* Ti$_{4}$In$_{9}$Hg intermetallic (space group Pm), far configuration: DFT (r2SCAN) (remark: doubtful: the reference from which the result counts may be unsound) pair interaction energy E$_{int}$ (negative values indicate attraction) 0.012 eV
* MnNiSn intermetallic (space group F$\bar{4}$3m), (110)-oriented surface, 10.2-Å-thick slab: optB86b-vdW (remark: doubtful) spin polarization around the Fermi energy -0.84 %
* iridium zinc germanide (Ir$_{6}$Zn$_{5}$Ge) (space group Cmmm), (010)-oriented surface, 19.1-Å-thick slab: PET-MAD-S 1.6 (machine-learned potential) γ$_{surf}$ 1.90 J/m^2
* Sr4HfCoO8 (space group Cmmm), neutral O interstitial, 28-atom cell: hybrid DFT (HSE06) calculated width of the largest electronic gap close to E$_{F}$ 2.259 eV, calculated energy of the lowest unoccupied state relative to the highest occupied state 2.259 eV, net magnetic moment of the simulation cell (spin only) 2 μB, largest single-site spin moment (m$_{max}$) 1.037 μB
* Co$_{3}$PtNi$_{2}$Cu$_{2}$Al$_{8}$ (space group I4mm): MACE-MPA-0 (machine-learned potential) transverse wave speed c$_{T}$ in a polycrystalline solid 3.153 km/s, elastic Debye temperature θ$_{D}$ 453.8 K
* rubidium hydrogen selenate (space group P1), neutral oxygen monovacancy (site 3 of 12), 42-atom simulation cell: hybrid DFT (HSE06) (remark: doubtful: the result may have an error that comes from the set-up or the analysis) avg. 1NN radial relaxation around the defect (+ outward, − inward) 0.169 Å
* GaAl4B3N8 (space group Cm), neutral N vacancy (site 2 of 8), 32-atom cell, from the pure elements: hybrid DFT (HSE06) energy of formation 4.93 eV
* IrPdCoNiSi$_{2}$ (space group Pmm2): SevenNet-l3i5 (machine-learned potential) atomic volume 12.6 Å³/atom
* Pd$_{4}$Au$_{5}$ intermetallic, (100)-oriented film, ~8 Å thick ({110} of the parent cubic lattice), outermost Au replaced by Zn: DFT-PBEsol N(E) within ~0.2 eV of E$_{F}$ 0.640 states/eV per atom
* rock-salt hafnium mononitride, cerium atom occupying a hafnium lattice site, on 1 of 16 sublattice sites: PBEsol+SOC N(E) within ~0.4 eV of E$_{F}$ 0.341 states/eV per atom
* beryllium copper iodide (BeCu$_{2}$I$_{4}$) (space group I$\bar{4}$2m), neutral beryllium monovacancy, 35-atom simulation cell: DFT-PBEsol (remark: doubtful) net magnetic moment of the simulation cell (spin only) 0.479 μB, largest single-site spin moment (m$_{max}$) 0.027 μB
* SrGeV2O8 (space group C2/m): hybrid DFT (HSE06) atomic volume 14.0 Å³/atom
* α-ZrI2 (space group P21/m), sheet, 4 layers: r2SCAN+D3(BJ) energy of cleavage 0.28 J/m^2
* ordered Mg$_{0.75}$Hg$_{0.25}$S (space group Cmmm), phosphorus atom occupying a sulfur lattice site (next to 2 Hg and 4 Mg), on 1 of 16 sublattice sites: DFT (r2SCAN) energy of substitution 2.54 eV
* InAlPAs (space group Cm), (010) surface, 4.1 Å film: WC calculated bandgap energy 1.93 eV
* Al$_{2}$SnIBr$_{5}$ (space group P1): r2SCAN+D3(BJ) hole effective mass (harmonic mean over directions) 1.300 m_e, ΔE$_{mix}$ vs. R3 Al$_{2}$SnI$_{6}$ and R3 Al$_{2}$SnBr$_{6}$ -1.989 meV/atom
* Ba4Sr4Ge4AsSe15 (space group Cm): DFT-PBEsol (remark: doubtful) largest single-site spin moment (m$_{max}$) 0.151 μB
* LiScF4 (space group I41/a), (001) surface, 12.5 Å film: optPBE-vdW (remark: doubtful: it includes the strain energy of another functional's geometry) γ$_{surf}$ 0.50 J/m^2
* Sc$_{4}$AsTe$_{3}$ (space group I4/mmm), (100)-oriented surface, 5.7-Å-thick slab: HSEsol calculated bandgap energy 0.00 eV
* SrAg$_{2}$Zn$_{2}$ intermetallic (space group P4/nmm), (100)-oriented surface, 4.5-Å-thick slab: DFT (r2SCAN) average distance from each atom to its closest neighbor 2.712 Å, z$_{max}$ − z$_{min}$ of the slab's atomic positions 2.726 Å, smallest interatomic separation 2.573 Å
* scandium indium aluminum nitride (Sc$_{4}$InAlN$_{6}$) (space group P3m1), phosphorus atom occupying a nitrogen lattice site (site 1 of 6), on 1 of 24 sublattice sites: DFT (r2SCAN) calculated width of the largest electronic gap close to E$_{F}$ 0.576 eV, calculated energy of the lowest unoccupied state relative to the highest occupied state 0.576 eV
* Ti$_{2}$Pt$_{3}$S$_{5}$Se$_{5}$ (space group P1), scandium atom occupying a titanium lattice site (next to 3 S and 3 Se), on 1 of 4 sublattice sites: PET-MAD-S 1.6+D3(BJ) (machine-learned potential) energy of substitution -0.73 eV
* strontium gold antimonide (Sr$_{2}$Au$_{2}$Sb) (space group C2/m), neutral gold self-interstitial, 30-atom simulation cell: hybrid DFT (HSE06) N(E) within ~0.4 eV of E$_{F}$ 0.315 states/eV per atom
* BaAgSi (space group P213), (001) surface, 6.8 Å film: DFT-PBEsol vacuum work function 3.50 eV